Calculated properties

[r2SCAN+rVV10] Ag2ScSbO5 [P3]: total magnetic moment per atom = 0.00 μB/atom
[r2SCANh] K2TiSe3 [Cmc2_1, No. 36]: total magnetic moment per atom = 0.00 μB/atom
[r2SCAN+rVV10] Cu2CTe3 [P-3m1, No. 164]: total magnetic moment per atom = 0.00 μB/atom
[r2SCAN+rVV10] HfNiAs2 [Pnnm]: total magnetic moment per atom = 0.00 μB/atom
[r2SCAN+rVV10] HfTiSbSe6 [P2_1/m, No. 11]: total magnetic moment per atom = 0.00 μB/atom
[HSE06] NiSc2O5 [C2/m, No. 12]: total magnetic moment per atom = 0.00 μB/atom
[r²SCAN] Nb8C [I4/mmm, No. 139]: total magnetic moment per atom = 0.00 μB/atom
[r²SCAN] Mn2Pd2Al [I4/mmm]: total magnetic moment per atom = 0.00 μB/atom
[r²SCAN] beryllium oxide [P6_222, No. 180]: total magnetic moment per atom = 0.00 μB/atom
[r²SCAN] CuGaO3 [P2_1/c, No. 14]: total magnetic moment per atom = 0.00 μB/atom
[r2SCAN+rVV10] PtIn2Se5 [I4_1/amd, No. 141]: total magnetic moment per atom = 0.00 μB/atom
[r2SCAN+U+rVV10] 2H delafossite copper indium oxide: total magnetic moment per atom = 0.00 μB/atom
[r²SCAN] lithium hexafluorotitanate [P-31c, No. 163]: total magnetic moment per atom = 0.00 μB/atom
[r2SCAN+rVV10] Mo2Sb3P2 [Pmmm, No. 47]: total magnetic moment per atom = 0.00 μB/atom
[r2SCAN+rVV10] BePtSe3 [P6_3/mmc, No. 194]: total magnetic moment per atom = 0.00 μB/atom
[r2SCAN+rVV10] ordered ZnSn0.5Si0.5N2 [Pmn2_1, No. 31]: total magnetic moment per atom = 0.00 μB/atom